CrAu4 (C2/m), +4.5% biaxial strain in the (001) plane, other dimensions held | PBEsol | ⟨dNN⟩: 2.884 Å | shortest Cr–X distance (X in the first shell): 2.885 Å | maximum first-shell bond length around chromium: 2.979 Å
B4 zinc monoxide, (10-10)-plane biaxial strain: -2.25%, cell clamped out of plane | r2SCAN | ⟨dNN⟩: 1.939 Å | shortest Zn–X distance (X in the first shell): 1.939 Å | maximum first-shell bond length around zinc: 1.951 Å
cubic barium aluminum niobate (Fm-3m), uniaxial strain ∥ [111]: +2.4%, transverse dimensions constant | r2SCAN | ⟨dNN⟩: 2.163 Å | shortest Al–X distance (X in the first shell): 1.996 Å | maximum first-shell bond length around aluminum: 1.996 Å
TaIrRhZn (I-4m2), +1.5% uniaxial strain along [001], other dimensions held | r2SCAN | ⟨dNN⟩: 2.709 Å | shortest Rh–X distance (X in the first shell): 2.709 Å | maximum first-shell bond length around rhodium: 2.901 Å
tetragonal ordered Cs0.25Rb0.5K0.25H (P4/mmm), (001)-plane biaxial strain: -4.5%, cell clamped out of plane | HSE06 | ⟨dNN⟩: 2.899 Å | shortest H–X distance (X in the first shell): 2.899 Å | maximum first-shell bond length around hydrogen: 3.032 Å
Mg2Cd2Hg2TeS5 (C2), +3% uniaxial strain along [010], other dimensions held | HSE06 | ⟨dNN⟩: 2.556 Å | shortest Cd–X distance (X in the first shell): 2.555 Å | maximum first-shell bond length around cadmium: 2.602 Å
CuAu-ordered Ga0.5Al0.5N, shear strain of +1.12% between the [100] and [001] directions | r2SCAN | ⟨dNN⟩: 1.903 Å | shortest Al–X distance (X in the first shell): 1.887 Å | maximum first-shell bond length around aluminum: 1.896 Å
tetragonal FeCu2Ga4 (I4/mmm), (100)-plane biaxial strain: -3%, cell clamped out of plane | r2SCAN | ⟨dNN⟩: 2.392 Å | shortest Ga–X distance (X in the first shell): 2.355 Å | maximum first-shell bond length around gallium: 2.805 Å
3R-MoSSe, (0001)-plane biaxial strain: +1.5%, cell clamped out of plane | r²SCAN+D3(BJ) | ⟨dNN⟩: 2.458 Å | shortest Se–X distance (X in the first shell): 2.531 Å | maximum first-shell bond length around selenium: 2.531 Å
RbLuTe2 (R-3m), on the lattice of CsLuTe2 | r2SCAN | ⟨dNN⟩: 3.256 Å | average of the 6 shortest interatomic distances from the Rb site: 3.769 Å
hexagonal Hf4AsGaN2 (P-6m2), with the lattice vectors of Hf4AuGaN2 | r2SCAN | ⟨dNN⟩: 2.415 Å | average of the 12 shortest interatomic distances from the As site: 2.983 Å
monoclinic SrPd2In5 (C2/m), with the lattice vectors of SrCu2In5 | PBEsol | ⟨dNN⟩: 2.719 Å | average of the 7 shortest interatomic distances from the Pd site: 2.737 Å
hexagonal CaYB4 (P6/mmm), with the lattice vectors of CaScB4 | r2SCAN | ⟨dNN⟩: 2.106 Å | average of the 12 shortest interatomic distances from the Y site: 2.608 Å
monoclinic NaLi2V3O6 (Cm), with the lattice vectors of NaLi2Nb3O6 | r2SCAN | ⟨dNN⟩: 2.084 Å | average of the 6 shortest interatomic distances from the V site: 2.072 Å
zincblende indium mononitride, (110)-plane biaxial strain: -4.5%, cell clamped out of plane | r2SCAN | ⟨dNN⟩: 2.100 Å | shortest In–X distance (X in the first shell): 2.100 Å | maximum first-shell bond length around indium: 2.102 Å
rhombohedral BaPdAgCd (R3m), with the lattice vectors of BaPdAgIn | r2SCAN | ⟨dNN⟩: 2.899 Å | average of the 6 shortest interatomic distances from the Cd site: 2.789 Å
tetragonal Rb2SrSnS4 (I-42m), with the lattice vectors of K2SrSnS4 | r2SCAN | ⟨dNN⟩: 2.674 Å | average of the 14 shortest interatomic distances from the Rb site: 3.560 Å
alpha-calcium difluoride, shear strain of +3.38% between the [110] and [001] directions | r2SCAN | ⟨dNN⟩: 2.329 Å | shortest F–X distance (X in the first shell): 2.329 Å | maximum first-shell bond length around fluorine: 2.383 Å
cubic titanium(IV) selenide (Fd-3m), with the lattice vectors of TiS2 | r2SCAN | ⟨dNN⟩: 2.504 Å | average of the 3 shortest interatomic distances from the Se site: 2.504 Å
BeCuAgGeS4 (I-4), on the lattice of BeCuAgGeSe4 | r2SCAN | ⟨dNN⟩: 2.360 Å | average of the 4 shortest interatomic distances from the S site: 2.426 Å
orthorhombic Au3Zn2 (Immm), with the lattice vectors of Au3Cu2 | PBEsol | ⟨dNN⟩: 2.644 Å | average of the 14 shortest interatomic distances from the Zn site: 2.855 Å
TaMnIrNi (Pmmm), on the lattice of VMnIrNi | r2SCAN | ⟨dNN⟩: 2.590 Å | average of the 12 shortest interatomic distances from the Ta site: 2.625 Å
tetragonal Co3CuAl2 (P4mm), (001)-plane biaxial strain: +3%, cell clamped out of plane | PBEsol | ⟨dNN⟩: 2.469 Å | shortest Cu–X distance (X in the first shell): 2.519 Å | maximum first-shell bond length around copper: 3.026 Å
1T-hafnium(IV) selenide (P-3m1), (0001)-plane biaxial strain: +1.5%, cell clamped out of plane | r²SCAN+D3(BJ) | ⟨dNN⟩: 2.675 Å | shortest Hf–X distance (X in the first shell): 2.675 Å | maximum first-shell bond length around hafnium: 2.675 Å